compound & symmetry & system & functional & remark & substitution energy [eV] \\
\hline
Mn$_6$IrCo & P$\bar{6}$m2 & Zn atom occupying a Co lattice site (Zn$_{\mathrm{Co}}$), 1-in-6 replacement & PET-OMat-S (machine-learned potential) & - & 0.53 \\
Ti3ZnC2 & P63/mmc & Hf substituting for Ti (3-fold site), 1 in 24 & GAM & doubtful: it includes the strain energy of another functional's geometry & 0.28 \\
CsPbCO$_3$F & P$\bar{6}$m2 & Ge atom occupying a C lattice site (Ge$_{\mathrm{C}}$), 1-in-6 replacement & SCAN+rVV10 & doubtful: it includes the strain energy of another functional's geometry & 1.94 \\
Y$_2$CuNi$_3$Ge$_4$ & P$\bar{4}$m2 & As atom occupying a Ge lattice site (As$_{\mathrm{Ge}}$) (site 2 of 3), 1-in-12 replacement & r2SCAN meta-GGA & - & -0.09 \\
SnGe$_9$Si$_2$ & Cm & Bi atom occupying a Ge lattice site (Bi$_{\mathrm{Ge}}$) (site 4 of 9), 1-in-27 replacement & AM05 & doubtful: it includes the strain energy of another functional's geometry & 1.21 \\
gamma-titanium monoaluminide & - & Mo atom occupying an Al lattice site (Mo$_{\mathrm{Al}}$), 1-in-16 replacement & r2SCAN+rVV10 & - & 0.82 \\
TaWSi$_4$ & C2/m & Ge atom occupying a Si lattice site (Ge$_{\mathrm{Si}}$) (next to 5 Si, 4 Ta and 1 W), 1-in-24 replacement & DFT (PBEsol) & - & 0.56 \\
chalcopyrite cadmium silicon diarsenide & - & Pd atom occupying a Cd lattice site (Pd$_{\mathrm{Cd}}$), 1-in-10 replacement & MACE-MPA-0 (machine-learned potential) & - & 0.15 \\
Zn2Mo3O8 & P63mc & Pb substituting for Zn (6-fold site), 1 in 4 & DFT-LDA & doubtful: it includes the strain energy of another functional's geometry & 0.69 \\
Fe$_3$Co$_2$Ni$_7$ & Pm & Ag atom occupying a Ni lattice site (Ag$_{\mathrm{Ni}}$) (site 3 of 4), 1-in-14 replacement & r2SCAN meta-GGA & doubtful: it includes the strain energy of another functional's geometry & 1.52 \\
ZnS & P3m1 & Na substituting for Zn (site 2 of 8), 1 in 24 & MS0 & doubtful: it includes the strain energy of another functional's geometry & 1.08 \\
RuPdAs & F-43m & P substituting for As, 1 in 16 & OFR2 & doubtful: it includes the strain energy of another functional's geometry & -0.77 \\
MgZnSn & Cmc21 & Ga substituting for Zn, 1 in 8 & DFT (PBEsol) & doubtful: it relaxed to a cell whose proportions differ from the given one's by over 8% & 0.13 \\
Mg$_3$HgZn$_2$S$_6$ & Cm & Au atom occupying a Mg lattice site (Au$_{\mathrm{Mg}}$) (site 2 of 3), 1-in-9 replacement & PBEsol+D3 & doubtful: it includes the strain energy of another functional's geometry & 4.33 \\
perovskite yttrium orthoscandate & - & Co atom occupying a Sc lattice site (Co$_{\mathrm{Sc}}$), 1-in-8 replacement & HSE06 hybrid DFT & - & 6.30 \\
LuScS$_2$Br$_2$ & - & Te atom occupying a Br lattice site (Te$_{\mathrm{Br}}$) (next to 2 Lu) in a sheet, 1-in-12 replacement & SevenNet-0 (machine-learned potential) & - & 2.25 \\
Ga$_8$N$_5$P$_3$ & P3m1 & As atom occupying a N lattice site (As$_{\mathrm{N}}$) (site 1 of 5), 1-in-15 replacement & r2SCAN+D4 & - & 0.54 \\
AlB2-type MgB2 & P6/mmm & Zn substituting for Mg, 1 in 24 & r2SCAN+rVV10 & - & 1.34 \\
AgSn$_2$ & I4/mmm & Pb atom occupying a Sn lattice site (Pb$_{\mathrm{Sn}}$), 1-in-18 replacement & HSE06 hybrid DFT & - & -0.09 \\
Sn$_2$Sb$_2$Te$_5$ & P$\bar{3}$m1 & Bi atom occupying a Sb lattice site (Bi$_{\mathrm{Sb}}$), 1-in-8 replacement & HSE06 hybrid DFT & doubtful: it includes the strain energy of another functional's geometry & -0.35 \\
CuAl$_7$ & P4/mmm & Li atom occupying a Cu lattice site (Li$_{\mathrm{Cu}}$), 1-in-4 replacement & r2SCAN+rVV10 & - & 0.00 \\
rocksalt stannous selenide & Fm$\bar{3}$m & Br atom occupying a Se lattice site (Br$_{\mathrm{Se}}$), 1-in-16 replacement & r2SCAN meta-GGA & doubtful: the cells may differ in a second way, such as a distortion that only some of them made, so their differences needn't come from the stated change & 0.11 \\
Pd$_{12}$AuIn$_3$ & P4/mmm & Zn atom occupying an In lattice site (Zn$_{\mathrm{In}}$) (site 2 of 2), 1-in-6 replacement & optB88-vdW & doubtful: it includes the strain energy of another functional's geometry & 0.42 \\
ZrSnS2Te2 & P3m1 & Bi substituting for Sn (next to 6 S), 1 in 8 & PET-OMAD-S (machine-learned potential) & doubtful: it includes the strain energy of another functional's geometry & 0.66 \\